Computed values

Compound	Space group	Method	Result
alpha-strontium uranate	-	DFT-r2SCAN	U 6d orbital occupancy per atom 1.6; VBM-referenced center of mass of the occupied U 6d partial DOS -3.28 eV; U 5f orbital occupancy per atom 2.5; VBM-referenced center of mass of the occupied U 5f partial DOS -1.62 eV; O 2p orbital occupancy per atom 4.7; VBM-referenced center of mass of the occupied O 2p partial DOS -2.00 eV
Y5Mg8Cu5	Pmma	DFT-r2SCAN	11 component of the elastic stiffness tensor in Voigt notation 83.6 GPa; 12 component of the elastic stiffness tensor in Voigt notation 51.8 GPa; 13 component of the elastic stiffness tensor in Voigt notation 36.9 GPa; 22 component of the elastic stiffness tensor in Voigt notation 73.8 GPa; 23 component of the elastic stiffness tensor in Voigt notation 50.2 GPa; 33 component of the elastic stiffness tensor in Voigt notation 85.5 GPa
La₂Rh₄GeSb₃	P4̄m2	DFT-r2SCAN	11 component of the elastic stiffness tensor in Voigt notation 188 GPa; 12 component of the elastic stiffness tensor in Voigt notation 76.6 GPa; 13 component of the elastic stiffness tensor in Voigt notation 108 GPa; 33 component of the elastic stiffness tensor in Voigt notation 189 GPa; 44 component of the elastic stiffness tensor in Voigt notation 50.1 GPa; 66 component of the elastic stiffness tensor in Voigt notation 27.0 GPa
Ba₈RhAu₂Ga	Cmmm	DFT-r2SCAN	imaginary part of the interband dielectric function at 0.5 eV 28; imaginary part of the interband dielectric function at 0.75 eV 28; imaginary part of the interband dielectric function at 1 eV 24; imaginary part of the interband dielectric function at 1.25 eV 22; imaginary part of the interband dielectric function at 1.5 eV 19; imaginary part of the interband dielectric function at 2 eV 9.8
V2PtN	R-3m	DFT-r2SCAN	magnitude of C_Q(N) 0.028 MHz; highest nuclear quadrupole resonance frequency of nitrogen 0.021 MHz
Y3Pt5	Cmmm	DFT-r2SCAN	Y 4d orbital occupancy per atom 2.0; Y 4d-band center vs. E_F (occupied states) -3.40 eV; Pt 5d orbital occupancy per atom 9.0; Pt 5d-band center vs. E_F (occupied states) -3.22 eV
LiInHfCl₆	P3̄1c	r2SCAN+rVV10	chlorine electric field gradient (V_zz) 6.29 ×10²¹ V/m²; EFG asymmetry parameter η at the Cl site 0.38; magnitude of C_Q(Cl) 12.4 MHz; highest nuclear quadrupole resonance frequency of chlorine 6.36 MHz
Ba₂La₂MnW₂O₁₂	R3̄m	r2SCAN+U	mean Bader atomic volume of barium 22.0 Å³; mean Bader atomic volume of lanthanum 18.2 Å³; mean Bader atomic volume of manganese 8.7 Å³; mean Bader atomic volume of tungsten 8.5 Å³; mean Bader atomic volume of oxygen 12.7 Å³
ordered Ba₀.₅Sr₀.₅Fe₂O₄	P3̄1m	r2SCAN+U	in-plane electron effective mass m*_ab 21 m0; effective mass of electrons along the crystallographic c axis 37 m0
Ca₃Au₂Bi₃	Cmcm	r2SCAN+rVV10	volume per atom 27.4 Å3/atom
cesium silver bismuth chloride double perovskite	-	r2SCAN+rVV10	Bi 6p orbital occupancy per atom 1.9; Cl 3p orbital occupancy per atom 5.6; VBM-referenced center of mass of the occupied Cl 3p partial DOS -2.92 eV
CuAuTeSe₃	P2₁/m	DFT-r2SCAN	copper electric field gradient (V_zz) -1.25 ×10²¹ V/m²; EFG asymmetry parameter η at the Cu site 0.27; magnitude of C_Q(Cu) 6.67 MHz; highest nuclear quadrupole resonance frequency of copper 3.37 MHz; tellurium electric field gradient (V_zz) -45.8 ×10²¹ V/m²; EFG asymmetry parameter η at the Te site 0.22